DFT results

optB88-vdW//rev-vdW-DF2 gives Ir(PF3)2(ads) → Ir(PF3)(ads) + PF3(ads) on IrSi(011) with Si termination, axes b < a < c (remark: this method puts whole depositions too far uphill) a reaction energy (each species adsorbed separately) of 0.53 eV.